Relaxed structures from a DFT study of an As vacancy near the interface of HfO2 on Ga-terminated GaAs(001)

They can include metastable forms and reference structures, such as a clean host or a free molecule. Learned potentials proposed many of the starting structures, and made any amorphous part.

A periodic cell (As39Ga48H2Hf38O87, charge +2, net moment 1 μB), relaxed in HSE06:
214
Lattice="11.3358 0 0 0 11.3358 0 0.2078 -0.655 27.7449" pbc="T T T"
Ga 8.294 0.362 0.233
Ga 5.499 8.307 0.237
Ga 3.366 10.859 0.213
Ga 5.907 2.686 0.444
Ga 11.052 3.047 0.376
Ga 2.499 5.538 0.459
Ga 0.399 8.159 0.571
Ga 8.679 5.58 0.77
As 7.181 9.774 1.523
As 4.344 1.279 1.659
As 9.931 1.366 1.746
As 4.199 6.875 1.748
As 1.668 9.822 1.759
As 1.336 4.057 1.898
As 7.149 4.152 1.942
As 10.12 7.042 2.005
Ga 2.915 2.655 3.141
Ga 0.12 11.245 3.069
Ga 5.799 11.169 3.058
Ga 5.689 5.6 3.217
Ga 2.905 8.336 3.234
Ga 8.581 8.529 3.151
Ga 8.583 2.714 3.278
Ga 0.097 5.55 3.38
As 7.151 1.249 4.589
As 1.493 1.281 4.572
As 4.302 4.119 4.584
As 7.161 7.041 4.559
As 4.363 9.802 4.552
As 10.036 9.881 4.57
As 9.971 4.131 4.699
As 1.535 6.97 4.717
Ga 2.924 -0.141 5.965
Ga 8.605 -0.094 6.017
Ga 0.096 2.698 6.015
Ga 5.75 2.707 5.969
Ga 8.535 5.599 6.007
Ga 0.067 8.425 6.006
Ga 5.76 8.423 5.999
Ga 2.951 5.533 6.062
As 4.351 1.278 7.381
As 1.512 4.107 7.427
As 7.15 4.141 7.423
As 4.364 6.992 7.448
As 9.972 7.009 7.408
As 1.493 9.823 7.436
As 7.176 9.82 7.427
As 10.013 1.316 7.452
Ga 11.38 5.533 8.746
Ga 5.758 -0.102 8.829
Ga 2.945 2.674 8.778
Ga 8.589 2.733 8.845
Ga 5.79 5.591 8.848
Ga 2.922 8.412 8.832
Ga 8.563 8.402 8.835
Ga 0.077 -0.099 8.864
As 1.569 1.31 10.238
As 4.364 4.089 10.212
As 10.017 4.178 10.243
As 1.431 6.944 10.189
As 7.165 1.313 10.268
As 7.184 7.005 10.314
As 4.354 9.816 10.278
As 9.944 9.831 10.251
Ga 3.106 5.729 11.415
Ga 0.309 2.91 11.584
Ga 11.351 8.371 11.578
Ga 2.899 -0.137 11.676
Ga 8.524 -0.126 11.728
Ga 5.811 2.772 11.68
Ga 8.612 5.558 11.677
Ga 5.729 8.401 11.724
As 10.172 1.4 12.842
As 1.501 9.666 12.941
As 4.395 1.356 13.087
As 7.228 4.183 13.129
As 4.335 6.913 13.12
As 9.881 7.106 13.112
As 7.035 9.802 13.257
Ga 11.139 10.915 14.065
Ga 8.655 2.577 14.251
Ga 6.093 0.328 14.542
Ga 5.7 5.447 14.541
Ga 2.805 8.252 14.463
Ga 8.578 8.586 14.669
O 7.679 1.163 14.926
O 9.772 9.979 14.929
Ga 11.197 6.766 15.032
Ga 4.214 2.483 15.162
O 1.699 6.934 15.219
O 4.596 4.237 15.45
H 3.486 9.242 15.437
O 0.505 -0.096 15.741
O 8.989 3.026 16.04
O 5.591 1.353 16.224
O 6.013 6.143 16.212
O 3.028 2.214 16.445
O 8.281 7.857 16.369
O 10.997 8.119 16.387
O 10.898 5.608 16.462
O 5.575 9.2 16.852
Hf 10.374 10.236 16.936
Hf 7.807 1.549 17.027
O 3.332 -0.157 17.096
Hf 1.602 0.923 17.053
O 8.678 -0.132 17.218
O 0.677 2.754 17.189
O 3.654 7.233 17.231
Hf 10.347 3.839 17.345
Hf 4.352 5.206 17.349
Hf 1.634 7 17.326
Hf 6.407 7.611 17.555
O 2.302 5.099 17.661
Hf 9.781 7.247 17.843
O 1.823 8.985 17.82
Hf 3.887 9.433 17.906
Hf 4.484 1.412 18.052
O 11.331 0.268 18.187
O 4.133 3.467 18.437
O 9.196 5.309 18.39
O 9.134 2.367 18.538
O 6.526 1.869 18.639
O 10.339 9.129 18.627
O 5.453 6.025 18.765
Hf 1.974 3.534 18.885
O 0.247 6.978 18.88
O 7.982 7.772 18.891
O 2.474 1.498 18.996
O 4.885 -0.269 19.106
O 11.25 3.903 19.214
O 5.084 8.426 19.36
Hf 0.897 8.996 19.662
Hf 10.587 1.122 19.878
O 2.56 7.267 20.004
O 2.72 10.07 20.085
Hf 7.644 2.101 20.326
Hf 9.594 4.7 20.254
O 8.821 0.444 20.419
O 2.258 4.561 20.598
Hf 4.543 6.726 20.563
O 0.204 10.745 20.663
Hf 7.929 8.034 20.842
Hf 4.867 9.945 20.837
O 7.694 4.082 20.874
O 0.792 1.876 21.052
O 9.723 2.725 21.08
O 9.257 6.529 21.149
Hf 2.29 0.424 21.197
O 5.024 4.75 21.329
O 6.777 9.682 21.283
O 6.461 6.788 21.373
Hf 1.438 6.386 21.481
O 0.497 8.201 21.497
O 11.145 5.084 21.565
O 9.254 9.38 21.614
O 3.479 2.17 21.736
O 6.744 1.143 21.811
O 4.382 8.32 21.957
O 4.161 -0.074 22.133
Hf 8.075 -0.402 22.282
Hf 3.388 4.058 22.26
O 3.213 6.213 22.421
Hf 11.265 3.124 22.467
Hf 6.669 4.94 22.47
Hf 11.061 9.833 22.643
O 1.608 10.727 22.771
Hf 10.024 6.293 23.131
O 9.893 0.158 23.164
O 1.629 3.879 23.243
Hf 4.701 1.456 23.426
O 7.963 6.232 23.374
O 9.896 4.219 23.549
O 0.681 6.439 23.519
O 6.343 3.03 23.591
O 10.096 8.31 23.737
Hf 4.134 7.617 23.877
O 0.334 1.953 24.024
O 5.543 5.615 24.066
O 7.625 10.239 24.072
O 3.893 3.389 24.213
O 4.337 9.756 24.42
O 2.976 1.087 24.509
O 6.007 7.97 24.602
O 2.293 8.284 24.564
Hf 2.403 10.364 24.726
O 11.489 10.211 24.784
O 5.89 0.696 24.86
Hf 1.909 2.903 25.099
Hf 10.55 0.698 25.152
O 3.327 6.112 25.229
O 9.133 2.142 25.305
O 9.627 6.259 25.297
Hf 7.387 6.513 25.319
Hf 6.145 9.838 25.295
Hf 7.122 2.339 25.352
Hf 1.38 6.55 25.423
O 7.755 4.374 25.535
Hf 9.844 4.221 25.58
O 0.6 4.553 25.58
Hf 9.888 8.783 25.64
Hf 4.734 4.684 25.708
O 7.983 8.333 26.127
O 0.5 1.788 26.46
O 9.557 10.664 26.467
O 11.411 7.905 26.557
O 2.471 10.624 26.633
O 5.715 3.056 26.653
O 3.078 3.867 26.666
O 5.838 6.217 26.712
O 7.31 0.942 27.223
O 5.072 9.257 27.178
H 8.223 5.92 27.491
O 1.757 6.293 27.52
O 10.021 3.724 27.586

A periodic cell (As39Ga48H2Hf38O87, charge +1), relaxed in HSE06:
214
Lattice="11.3358 0 0 0 11.3358 0 0.2078 -0.655 27.7449" pbc="T T T"
Ga 8.297 0.372 0.236
Ga 5.498 8.315 0.242
Ga 3.367 10.87 0.215
Ga 5.912 2.697 0.448
Ga 11.056 3.058 0.38
Ga 2.496 5.544 0.465
Ga 0.398 8.17 0.574
Ga 8.681 5.592 0.768
As 7.177 9.789 1.53
As 4.341 1.296 1.66
As 9.93 1.383 1.75
As 4.191 6.886 1.751
As 1.665 9.838 1.76
As 1.331 4.073 1.913
As 7.147 4.171 1.944
As 10.114 7.06 2.006
Ga 0.119 -0.071 3.081
Ga 5.793 11.188 3.071
Ga 2.917 2.671 3.16
Ga 5.682 5.615 3.227
Ga 2.898 8.35 3.243
Ga 8.576 8.546 3.165
Ga 8.584 2.735 3.287
Ga 0.087 5.574 3.397
As 1.49 1.299 4.587
As 7.149 1.274 4.593
As 4.301 4.138 4.602
As 7.147 7.06 4.565
As 4.352 9.817 4.558
As 10.03 9.907 4.577
As 9.961 4.157 4.715
As 1.523 6.997 4.733
Ga 2.912 -0.137 5.989
Ga 8.598 -0.066 6.031
Ga 0.101 2.734 6.035
Ga 5.762 2.733 5.996
Ga 8.511 5.62 6.03
Ga 5.745 8.439 6.016
Ga 0.059 8.464 6.033
Ga 2.934 5.549 6.084
As 4.357 1.284 7.373
As 9.94 7.051 7.405
As 7.164 9.846 7.431
As 10.006 1.35 7.457
As 1.501 4.135 7.459
As 7.14 4.173 7.47
As 4.346 7.013 7.457
As 1.483 9.848 7.48
Ga 5.756 -0.082 8.85
Ga 2.988 2.691 8.783
Ga 11.357 5.612 8.759
Ga 0.068 -0.041 8.896
Ga 8.618 2.776 8.881
Ga 5.734 5.612 8.897
Ga 2.895 8.393 8.881
Ga 8.54 8.439 8.861
As 4.293 4.149 10.244
As 1.44 6.921 10.229
As 1.554 1.392 10.251
As 7.17 1.351 10.275
As 10.049 4.221 10.279
As 7.153 7.036 10.326
As 4.335 9.836 10.277
As 9.931 9.876 10.267
Ga 11.347 8.381 11.548
Ga 2.855 -0.116 11.647
Ga 5.786 2.829 11.638
Ga 0.576 3.217 11.614
Ga 2.521 5.177 11.644
Ga 8.576 5.575 11.682
Ga 5.629 8.361 11.749
Ga 8.558 -0.035 11.757
As 10.282 1.568 12.829
As 1.468 9.695 12.935
As 4.133 6.787 12.954
As 4.407 1.351 13.052
As 7.18 4.221 13.144
As 9.839 7.152 13.093
As 6.971 9.857 13.256
Ga 11.119 10.99 14.043
Ga 8.667 2.634 14.239
Ga 2.804 8.212 14.39
Ga 5.572 5.539 14.459
Ga 6.057 0.355 14.646
Ga 8.54 8.638 14.652
Ga 3.76 2.751 14.81
O 7.665 1.239 14.886
O 9.77 10.01 14.913
Ga 11.158 6.773 15.001
O 1.66 6.931 15.191
O 4.381 4.349 15.338
H 3.483 9.18 15.393
O 0.515 -0.091 15.732
O 9.011 3.02 16.055
O 5.97 6.1 16.18
O 3.108 2.092 16.297
O 8.264 7.843 16.345
O 5.779 1.008 16.398
O 10.895 5.611 16.447
O 10.976 8.12 16.373
O 5.558 9.145 16.842
Hf 10.403 10.228 16.914
Hf 1.619 0.917 17.043
Hf 7.812 1.51 17.009
O 3.312 -0.2 17.121
O 0.74 2.777 17.145
O 8.709 -0.155 17.206
O 3.619 7.224 17.226
Hf 10.37 3.827 17.334
Hf 4.32 5.208 17.316
Hf 1.601 6.991 17.283
Hf 6.415 7.572 17.518
O 2.277 5.1 17.663
Hf 9.774 7.244 17.829
O 1.803 8.966 17.814
Hf 3.877 9.392 17.899
Hf 4.54 1.369 17.982
O 11.343 0.273 18.178
O 4.114 3.441 18.339
O 9.215 5.295 18.382
O 9.161 2.356 18.558
O 10.339 9.121 18.62
O 6.541 1.912 18.653
O 5.434 6.011 18.743
Hf 1.99 3.525 18.891
O 0.239 6.967 18.865
O 7.978 7.749 18.877
O 2.477 1.5 18.966
O 4.897 -0.275 19.109
O 11.265 3.863 19.212
O 5.08 8.412 19.362
Hf 0.89 8.98 19.654
Hf 10.591 1.129 19.864
O 2.562 7.268 20.022
O 2.722 10.057 20.077
Hf 9.607 4.687 20.244
Hf 7.653 2.101 20.32
O 8.831 0.441 20.422
O 2.28 4.56 20.601
Hf 4.545 6.719 20.55
O 0.21 10.737 20.655
Hf 7.933 8.025 20.826
Hf 4.873 9.941 20.822
O 7.708 4.082 20.875
O 0.804 1.869 21.05
O 9.735 2.723 21.093
O 9.26 6.518 21.143
Hf 2.296 0.414 21.179
O 5.034 4.742 21.325
O 6.784 9.672 21.273
O 6.468 6.78 21.363
Hf 1.449 6.381 21.488
O 0.491 8.189 21.497
O 11.157 5.08 21.556
O 9.258 9.369 21.608
O 3.485 2.168 21.736
O 6.746 1.133 21.809
O 4.391 8.313 21.956
O 4.163 -0.081 22.125
Hf 8.077 -0.409 22.271
Hf 3.403 4.054 22.266
O 3.223 6.206 22.431
Hf 11.277 3.12 22.462
Hf 6.679 4.94 22.464
Hf 11.066 9.833 22.632
O 1.613 10.725 22.762
Hf 10.029 6.295 23.122
O 9.893 0.151 23.166
O 1.639 3.878 23.244
Hf 4.71 1.447 23.415
O 7.969 6.235 23.372
O 9.909 4.223 23.546
O 0.684 6.435 23.522
O 6.349 3.025 23.583
O 10.103 8.312 23.735
Hf 4.139 7.619 23.87
O 0.34 1.953 24.024
O 5.552 5.609 24.067
O 7.623 10.236 24.065
O 3.902 3.386 24.22
O 4.342 9.757 24.416
O 2.982 1.086 24.503
O 6.009 7.968 24.602
O 2.296 8.285 24.558
Hf 2.407 10.367 24.719
O 11.496 10.215 24.782
O 5.893 0.696 24.861
Hf 1.915 2.904 25.099
Hf 10.553 0.699 25.15
O 3.331 6.116 25.232
O 9.137 2.144 25.301
Hf 7.124 2.341 25.35
O 9.633 6.26 25.294
Hf 7.391 6.512 25.319
Hf 6.148 9.837 25.292
Hf 1.383 6.553 25.424
O 7.761 4.375 25.53
Hf 9.85 4.224 25.577
O 0.607 4.554 25.579
Hf 9.891 8.788 25.636
Hf 4.736 4.689 25.712
O 7.988 8.336 26.122
O 0.502 1.794 26.461
O 9.558 10.669 26.465
O 11.413 7.911 26.554
O 2.477 10.627 26.626
O 5.72 3.062 26.651
O 3.079 3.87 26.67
O 5.842 6.221 26.714
O 7.316 0.955 27.224
O 5.072 9.263 27.176
H 8.232 5.926 27.477
O 1.752 6.298 27.521
O 10.024 3.735 27.584

A periodic cell (As39Ga48H2Hf38O87, charge +1), relaxed in HSE06:
214
Lattice="11.3358 0 0 0 11.3358 0 0.2078 -0.655 27.7449" pbc="T T T"
Ga 8.296 0.367 0.236
Ga 5.499 8.312 0.245
Ga 3.366 10.863 0.219
Ga 11.056 3.053 0.381
Ga 5.91 2.691 0.451
Ga 2.498 5.541 0.465
Ga 0.399 8.163 0.576
Ga 8.682 5.585 0.775
As 7.183 9.779 1.529
As 4.346 1.284 1.665
As 9.935 1.372 1.748
As 4.197 6.874 1.751
As 1.67 9.825 1.764
As 1.338 4.063 1.911
As 7.152 4.157 1.948
As 10.121 7.048 2.01
Ga 5.799 11.174 3.073
Ga 0.124 11.253 3.083
Ga 2.922 2.658 3.163
Ga 5.687 5.601 3.23
Ga 2.904 8.335 3.246
Ga 8.581 8.533 3.167
Ga 8.59 2.72 3.289
Ga 0.095 5.56 3.399
As 1.497 1.284 4.589
As 7.16 1.254 4.596
As 4.309 4.12 4.606
As 7.155 7.044 4.566
As 4.363 9.799 4.559
As 10.038 9.89 4.578
As 9.971 4.139 4.715
As 1.534 6.979 4.737
Ga 8.609 -0.086 6.036
Ga 0.11 2.717 6.039
Ga 5.77 2.709 5.998
Ga 8.521 5.6 6.029
Ga 0.068 8.446 6.034
Ga 5.754 8.42 6.019
Ga 2.923 11.181 5.988
Ga 2.945 5.53 6.089
As 4.37 1.258 7.378
As 9.953 7.028 7.405
As 7.176 9.823 7.436
As 10.021 1.328 7.461
As 1.516 4.112 7.464
As 7.152 4.148 7.466
As 4.36 6.992 7.461
As 1.498 9.826 7.478
Ga 3.003 2.665 8.79
Ga 11.373 5.592 8.761
Ga 0.092 -0.061 8.896
Ga 5.767 -0.112 8.86
Ga 8.626 2.751 8.882
Ga 5.748 5.58 8.895
Ga 2.908 8.373 8.884
Ga 8.552 8.412 8.862
As 4.309 4.124 10.247
As 1.461 6.897 10.231
As 7.177 1.33 10.278
As 1.579 1.359 10.262
As 10.068 4.192 10.272
As 7.172 6.997 10.325
As 4.348 9.802 10.293
As 9.957 9.845 10.257
Ga 0.605 3.203 11.606
Ga 2.531 5.141 11.649
Ga 11.375 8.359 11.55
Ga 2.884 -0.139 11.675
Ga 8.584 -0.067 11.73
Ga 5.792 2.804 11.653
Ga 8.61 5.547 11.68
Ga 5.628 8.291 11.749
As 10.3 1.535 12.812
As 4.148 6.713 12.989
As 1.49 9.667 12.95
As 4.406 1.358 13.077
As 7.213 4.192 13.137
As 9.879 7.121 13.099
As 7.016 9.778 13.219
Ga 11.137 10.97 14.04
Ga 8.684 2.59 14.223
Ga 2.84 8.185 14.398
Ga 6.119 0.32 14.501
Ga 5.624 5.481 14.496
Ga 8.577 8.61 14.643
O 7.695 1.175 14.898
O 9.771 10.011 14.909
Ga 11.189 6.777 15.017
Ga 4.233 2.476 15.152
O 1.687 6.928 15.224
H 3.524 9.168 15.387
O 4.615 4.223 15.472
O 0.504 -0.08 15.737
O 8.992 3.032 16.037
O 5.614 1.348 16.225
O 5.983 6.175 16.178
O 3.044 2.209 16.442
O 8.283 7.874 16.357
O 10.992 8.135 16.376
O 10.883 5.624 16.461
O 5.58 9.212 16.853
Hf 10.375 10.247 16.911
Hf 1.606 0.928 17.045
Hf 7.8 1.559 16.997
O 3.331 -0.157 17.094
O 8.682 -0.115 17.206
O 0.684 2.765 17.183
O 3.65 7.244 17.241
Hf 10.345 3.847 17.337
Hf 4.355 5.216 17.337
Hf 1.634 7.011 17.308
Hf 6.418 7.616 17.523
O 2.303 5.109 17.653
Hf 9.783 7.257 17.827
O 1.821 8.993 17.818
Hf 3.889 9.432 17.896
Hf 4.491 1.419 18.039
O 11.335 0.274 18.183
O 4.131 3.476 18.436
O 9.196 5.316 18.387
O 9.132 2.378 18.54
O 6.527 1.88 18.63
O 10.336 9.14 18.614
O 5.464 6.033 18.754
Hf 1.979 3.541 18.872
O 0.247 6.991 18.873
O 7.983 7.773 18.881
O 2.474 1.505 18.996
O 4.883 -0.261 19.105
O 11.251 3.906 19.211
O 5.08 8.433 19.361
Hf 0.885 9.005 19.649
Hf 10.588 1.134 19.866
O 2.566 7.269 20.009
O 2.716 10.075 20.087
Hf 9.595 4.706 20.246
Hf 7.647 2.108 20.309
O 8.826 0.452 20.414
Hf 4.547 6.733 20.549
O 2.255 4.563 20.596
O 0.2 10.752 20.66
Hf 7.928 8.039 20.828
Hf 4.864 9.952 20.829
O 7.694 4.087 20.869
O 0.79 1.878 21.054
O 9.725 2.734 21.08
O 9.255 6.535 21.149
Hf 2.289 0.429 21.19
O 5.024 4.756 21.326
O 6.778 9.688 21.271
O 6.465 6.792 21.37
Hf 1.44 6.394 21.476
O 0.496 8.208 21.491
O 11.144 5.092 21.563
O 9.253 9.384 21.607
O 3.479 2.175 21.737
O 6.746 1.15 21.8
O 4.385 8.324 21.955
O 4.16 -0.069 22.132
Hf 8.073 -0.395 22.27
Hf 3.386 4.064 22.255
O 3.211 6.217 22.424
Hf 11.265 3.131 22.462
Hf 6.67 4.945 22.465
Hf 11.061 9.84 22.636
O 1.606 10.734 22.768
Hf 10.024 6.299 23.127
O 9.888 0.159 23.166
O 1.629 3.884 23.243
Hf 4.7 1.462 23.424
O 7.963 6.232 23.375
O 9.898 4.226 23.549
O 0.679 6.446 23.519
O 6.343 3.031 23.59
O 10.094 8.318 23.734
Hf 4.133 7.622 23.871
O 0.33 1.96 24.022
O 5.544 5.616 24.065
O 7.612 10.246 24.059
O 3.893 3.395 24.212
O 4.336 9.76 24.418
O 2.974 1.093 24.508
O 6.005 7.973 24.6
O 2.292 8.289 24.561
Hf 2.403 10.37 24.724
O 11.49 10.216 24.783
O 5.885 0.702 24.863
Hf 1.907 2.909 25.097
Hf 10.549 0.703 25.152
O 3.327 6.118 25.229
O 9.132 2.147 25.305
O 9.627 6.266 25.297
Hf 7.385 6.517 25.319
Hf 6.144 9.841 25.293
Hf 7.12 2.343 25.355
Hf 1.379 6.555 25.423
O 7.755 4.378 25.535
Hf 9.843 4.228 25.581
O 0.6 4.559 25.578
Hf 9.89 8.787 25.638
Hf 4.732 4.69 25.709
O 7.983 8.341 26.119
O 0.501 1.794 26.459
O 9.554 10.669 26.463
O 11.412 7.91 26.557
O 2.477 10.627 26.63
O 5.715 3.062 26.655
O 3.075 3.872 26.664
O 5.839 6.222 26.712
O 7.312 0.949 27.223
O 5.072 9.259 27.177
H 8.23 5.921 27.488
O 1.754 6.294 27.519
O 10.025 3.731 27.585

A periodic cell (As39Ga48H2Hf38O87, net moment 1 μB), relaxed in HSE06:
214
Lattice="11.3358 0 0 0 11.3358 0 0.2078 -0.655 27.7449" pbc="T T T"
Ga 8.294 0.362 0.232
Ga 5.493 8.316 0.245
Ga 3.36 10.863 0.217
Ga 5.913 2.684 0.449
Ga 11.054 3.045 0.374
Ga 2.496 5.535 0.474
Ga 0.393 8.157 0.585
Ga 8.683 5.573 0.778
As 7.18 9.773 1.534
As 4.346 1.276 1.667
As 9.934 1.362 1.748
As 4.2 6.872 1.755
As 1.67 9.82 1.766
As 1.334 4.046 1.91
As 7.152 4.148 1.951
As 10.117 7.036 2.018
Ga 0.121 11.24 3.097
Ga 5.795 11.165 3.087
Ga 2.916 2.639 3.174
Ga 5.688 5.592 3.241
Ga 8.573 8.518 3.182
Ga 8.588 2.709 3.299
Ga 2.904 8.33 3.256
Ga 0.092 5.542 3.406
As 7.154 1.247 4.606
As 1.5 1.257 4.607
As 4.298 4.113 4.604
As 7.16 7.025 4.588
As 4.36 9.79 4.578
As 10.04 9.869 4.59
As 9.972 4.122 4.728
As 1.534 6.962 4.736
Ga 8.609 -0.099 6.044
Ga 5.751 2.705 6.008
Ga 5.746 8.398 6.041
Ga 2.915 11.152 6.039
Ga 0.114 2.698 6.055
Ga 2.941 5.519 6.106
Ga 8.533 5.583 6.067
Ga 0.071 8.416 6.055
As 4.345 1.275 7.401
As 7.181 9.802 7.433
As 10.03 1.304 7.467
As 1.51 4.104 7.478
As 7.127 4.144 7.476
As 4.348 6.974 7.488
As 9.986 6.994 7.452
As 1.504 9.754 7.523
Ga 5.752 -0.126 8.838
Ga 2.99 2.699 8.845
Ga 0.087 -0.11 8.909
Ga 8.606 2.73 8.863
Ga 0.077 5.561 8.851
Ga 5.733 5.576 8.94
Ga 8.568 8.399 8.873
Ga 2.885 8.276 8.99
As 7.205 1.269 10.237
As 1.574 1.315 10.252
As 4.311 4.136 10.316
As 10.004 4.175 10.28
As 7.165 7.029 10.34
As 4.343 9.805 10.275
As 9.955 9.817 10.291
As 1.521 6.731 10.424
Ga 5.814 2.718 11.597
Ga 0.359 2.951 11.632
Ga 11.394 8.314 11.561
Ga 2.971 -0.082 11.697
Ga 8.57 5.559 11.705
Ga 8.514 -0.124 11.778
Ga 5.712 8.441 11.77
Ga 2.762 5.064 12.084
As 10.168 1.433 12.843
As 1.51 9.689 12.906
As 4.277 6.928 13.025
As 4.352 1.47 13.073
As 7.161 4.178 13.115
As 9.813 7.172 13.109
As 6.925 9.942 13.311
Ga 11.134 10.921 14.027
Ga 8.654 2.643 14.243
Ga 3.083 3.319 14.152
Ga 2.821 8.258 14.424
Ga 5.561 5.481 14.456
Ga 5.942 0.539 14.665
Ga 8.495 8.672 14.66
O 7.611 1.302 14.933
O 9.752 10.014 14.937
Ga 11.155 6.828 15.004
O 4.215 4.39 15.249
O 1.661 6.963 15.193
O 2.24 2.176 15.27
H 3.361 9.279 15.492
O 0.528 -0.159 15.712
O 9.06 3.036 16.053
O 5.998 6.017 16.184
O 8.253 7.834 16.344
O 10.995 8.169 16.389
O 5.769 1.096 16.471
O 10.893 5.671 16.467
Hf 1.642 1.092 16.762
O 5.593 9.131 16.756
Hf 10.407 10.293 16.921
O 3.38 0.031 16.988
Hf 7.806 1.567 17.026
O 3.634 7.245 17.131
O 8.703 -0.09 17.227
Hf 4.256 5.199 17.2
O 0.756 2.878 17.279
Hf 1.614 7.04 17.282
Hf 10.363 3.901 17.354
Hf 6.379 7.533 17.494
O 2.258 5.164 17.736
Hf 3.917 9.495 17.739
Hf 9.771 7.301 17.821
O 1.864 9.018 17.821
O 11.358 0.397 18.085
Hf 4.6 1.366 18.094
O 4.021 3.379 18.101
O 9.194 5.356 18.387
O 9.149 2.433 18.574
O 10.343 9.184 18.624
O 6.546 1.932 18.735
O 5.363 5.963 18.704
O 2.535 1.532 18.94
Hf 1.951 3.528 18.921
O 0.242 7.04 18.87
O 7.941 7.773 18.859
O 4.908 -0.357 19.047
O 11.241 3.975 19.247
O 5.012 8.402 19.275
Hf 0.906 9.019 19.641
Hf 10.608 1.162 19.797
O 2.551 7.29 20.028
O 2.709 10.099 20.112
Hf 9.595 4.739 20.248
O 8.856 0.47 20.419
Hf 7.694 2.134 20.365
Hf 4.52 6.699 20.476
O 2.283 4.597 20.624
O 0.211 10.791 20.631
Hf 7.91 8.052 20.802
Hf 4.806 9.893 20.796
O 7.71 4.12 20.9
O 0.819 1.946 20.975
O 9.739 2.754 21.092
O 9.254 6.566 21.147
Hf 2.286 0.459 21.163
O 6.752 9.697 21.224
O 5.018 4.75 21.307
O 6.448 6.79 21.318
Hf 1.441 6.413 21.491
O 0.503 8.237 21.496
O 11.141 5.122 21.577
O 9.248 9.387 21.584
O 3.485 2.204 21.738
O 6.766 1.168 21.838
O 4.387 8.29 21.937
O 4.184 -0.051 22.071
Hf 8.059 -0.406 22.247
Hf 3.397 4.091 22.291
Hf 11.271 3.148 22.447
Hf 6.657 4.98 22.452
O 3.197 6.22 22.452
Hf 11.056 9.861 22.613
O 1.601 10.767 22.752
Hf 10.017 6.319 23.125
O 9.865 0.155 23.172
O 1.629 3.893 23.254
Hf 4.71 1.458 23.394
O 7.949 6.263 23.369
O 9.907 4.24 23.549
O 0.667 6.467 23.535
O 6.327 3.051 23.587
O 10.089 8.34 23.723
Hf 4.131 7.618 23.864
O 0.328 1.958 23.997
O 7.583 10.231 24.031
O 5.518 5.627 24.052
O 3.889 3.392 24.23
O 4.334 9.777 24.382
O 2.978 1.094 24.485
O 5.992 7.976 24.613
O 2.299 8.294 24.564
Hf 2.396 10.379 24.709
O 11.497 10.227 24.771
O 5.885 0.714 24.855
Hf 10.539 0.709 25.134
Hf 1.904 2.905 25.094
O 3.326 6.124 25.244
O 9.127 2.159 25.297
Hf 7.113 2.356 25.341
O 9.623 6.281 25.291
Hf 7.383 6.531 25.32
Hf 6.126 9.857 25.279
Hf 1.38 6.557 25.431
O 7.75 4.392 25.519
Hf 9.838 4.24 25.577
O 0.596 4.562 25.581
Hf 9.896 8.791 25.631
Hf 4.729 4.691 25.713
O 7.992 8.346 26.115
O 0.497 1.794 26.444
O 9.552 10.673 26.45
O 11.415 7.914 26.56
O 2.489 10.638 26.615
O 5.721 3.067 26.657
O 3.074 3.872 26.668
O 5.843 6.223 26.712
O 7.309 0.941 27.215
O 5.063 9.258 27.168
H 8.24 5.905 27.479
O 1.746 6.286 27.527
O 10.022 3.722 27.578
